We ran HISS+SOC on Pt4Si3Ge [Pm] (-3% uniaxial strain along [001], other dimensions held) and found that its density of states within about 0.2 eV of the Fermi energy is 0.185 states/eV per atom, its strain energy per atom is 13.93 meV/atom and its uniaxial stress (tension positive) is -10.38 GPa.
When orthorhombic ZrV$_{2}$Mo$_{3}$ [Cmmm, No. 65] is calculated with HSE, the density of states within about 0.2 eV of the Fermi energy is 0.804 states/eV per atom.
We ran r2SCAN+D3(BJ)+SOC on trigonal Zr$_{3}$S$_{3}$Se$_{2}$Te [P3m1, No. 156] and found that its density of states within about 0.2 eV of the Fermi energy is 0.183 states/eV per atom.
We ran GGA-PBEsol on diamond cubic elemental tin (strained +6.75% in shear between [110] and [001]) and found that its density of states within about 0.2 eV of the Fermi energy is 0.089 states/eV per atom, its strain energy per atom is 12.60 meV/atom and its shearing stress (τ) is 1.825 GPa.
When hexagonal LaCuAl [P$\bar{6}$2m, No. 189] is calculated with HSE, the density of states within about 0.2 eV of the Fermi energy is 0.495 states/eV per atom.
We ran r²SCAN on tetragonal AgCuGa$_{2}$ [I$\bar{4}$m2, No. 119] and found that its density of states within about 0.2 eV of the Fermi energy is 0.330 states/eV per atom, its mean Fermi velocity ⟨v$_{F}$⟩ is 10.69 10⁵ m/s, its isotropically averaged Drude plasma energy is 8.831 eV, its intraband plasma frequency ω$_{p}$ (E ∥ ab) is 8.972 eV, its unscreened plasma frequency along c is 8.543 eV and its mean ρ$_{0}$ × λ over crystal directions is 7.481 10⁻¹⁶ Ω m².
We ran HISS on orthorhombic Ti$_{5}$Ru [Cmmm, No. 65] and found that its density of states within about 0.2 eV of the Fermi energy is 0.656 states/eV per atom.
We ran LAK on HgSb2 [I4122] and found that its density of states within about 0.2 eV of the Fermi energy is 0.229 states/eV per atom.
When C54 TiSi2 [Fddd] (-1.6% biaxial strain in the (100) plane) is calculated with DFT-LDA, the density of states within about 0.2 eV of the Fermi energy is 0.358 states/eV per atom.
We ran WC on rhombohedral BaPd$_{2}$Sn [R$\bar{3}$m, No. 166] (constrained to the BaRh$_{2}$Sn lattice) and found that its density of states within about 0.2 eV of the Fermi energy is 0.605 states/eV per atom and its mean Fermi velocity ⟨v$_{F}$⟩ is 5.843 10⁵ m/s.
When cubic TiNbVW [F$\bar{4}$3m, No. 216] ((001) plane strained biaxially by -0.75%) is calculated with WC, the density of states within about 0.2 eV of the Fermi energy is 1.671 states/eV per atom and the mean Fermi velocity ⟨v$_{F}$⟩ is 3.822 10⁵ m/s.
We ran MS2 on rhombohedral GaAsTe$_{2}$ [R$\bar{3}$m, No. 166] and found that its density of states within about 0.2 eV of the Fermi energy is 0.209 states/eV per atom and its mean Fermi velocity ⟨v$_{F}$⟩ is 5.635 10⁵ m/s.
When Ta5Pd2 [I4/mmm] is calculated with r2SCAN+rVV10, the density of states within about 0.2 eV of the Fermi energy is 0.788 states/eV per atom.
We ran r²SCAN on orthorhombic dicobalt carbide [Pnnm, No. 58] and found that its density of states within about 0.2 eV of the Fermi energy is 0.889 states/eV per atom, its isotropically averaged Drude plasma energy is 3.698 eV and its mean ρ$_{0}$ × λ over crystal directions is 9.470 10⁻¹⁶ Ω m².
We ran r2SCAN+D3(BJ) on orthorhombic W$_{3}$VSi$_{4}$ [Pmmm, No. 47] and found that its density of states within about 0.2 eV of the Fermi energy is 0.579 states/eV per atom.
We ran BLYP on tetragonal FeRhSi$_{2}$ [P4/mmm, No. 123] and found that its density of states within about 0.2 eV of the Fermi energy is 0.556 states/eV per atom, its mean Fermi velocity ⟨v$_{F}$⟩ is 3.689 10⁵ m/s, its spin polarisation of the electronic states near the Fermi level is 60.73 % and its max. atomic spin moment m$_{s}$ is 0.910 μ_B.
We ran GGA-PBEsol on tetragonal Ag$_{2}$Zn$_{5}$Al [I4/mmm, No. 139] and found that its density of states within about 0.2 eV of the Fermi energy is 0.315 states/eV per atom.
We ran r²SCAN on tetragonal nickel disilicide [P4/mmm, No. 123] and found that its density of states within about 0.2 eV of the Fermi energy is 0.349 states/eV per atom and its mean Fermi velocity ⟨v$_{F}$⟩ is 6.653 10⁵ m/s.
We ran HSE on tetragonal Fe$_{3}$CoMn$_{2}$ [P4/mmm, No. 123] (remark: doubtful: the cell isn't fully relaxed) and found that its density of states within about 0.2 eV of the Fermi energy is 0.452 states/eV per atom, its spin polarisation of the electronic states near the Fermi level is -47.49 % and its max. atomic spin moment m$_{s}$ is 3.982 μ_B.
When orthorhombic LaRuC$_{2}$ [Cmcm, No. 63] is calculated with optB88-vdW, the density of states within about 0.2 eV of the Fermi energy is 0.563 states/eV per atom.
When tetragonal NbRh [P4/mmm, No. 123] (strained +3.6% in shear between [100] and [001]) is calculated with r²SCAN, the density of states within about 0.2 eV of the Fermi energy is 0.790 states/eV per atom, the mean Fermi velocity ⟨v$_{F}$⟩ is 6.259 10⁵ m/s, the strain energy per atom is 6.700 meV/atom and the shearing stress (τ) is 3.806 GPa.
When hexagonal tungsten diarsenide [P6$_{4}$22, No. 181] is calculated with LDA (VWN), the density of states within about 0.2 eV of the Fermi energy is 0.484 states/eV per atom.
When Li5AgCu4 [Cmmm] (-1.5% uniaxial strain along [100]) is calculated with DFT-LDA, the density of states within about 0.2 eV of the Fermi energy is 0.296 states/eV per atom.
We ran DFT-LDA on orthorhombic MoPAs [Cmc2$_{1}$, No. 36] ((001) plane strained biaxially by -2.25%) and found that its density of states within about 0.2 eV of the Fermi energy is 0.157 states/eV per atom, its strain energy per atom is 17.82 meV/atom and its avg. in-plane stress (+ = tension) is -8.433 GPa.